Simulation summary

Formula & Space group & Functional & Conduction-band effective mass [m₀] \\
\hline
Sr$_{3}$Ga$_{2}$Sb$_{4}$ & C2/c & r2SCAN+rVV10 & 0.41 \\
CsNiPdF$_{6}$ & C2 & r2SCAN+U & 28.00 \\